| crystal | case | theory | remark | shortest bond length O-Hf [Å] | longest bond length O-Hf [Å] | bond length O-Hf (to the adsorbate) [Å] |
|---|---|---|---|---|---|---|
| hydroxylated monoclinic HfO2(001), with 7.6 bridging OH per nm² | surface O atom (bonded to 2 Hf, and to Hf of the adsorbate; 0.8 Å below the adsorbate-free surface's top heavy atom; one of 2 alike) beside the adsorbed product of the step O-HfCl3* + H2O → O-HfCl2(OH)* + HCl (earlier: HfCl4 binds at O-H and loses Cl as HCl), coverage 0.95 per nm² | r2SCAN+rVV10 | the product may have lower forms | 2.06 | 2.09 | 2.12 |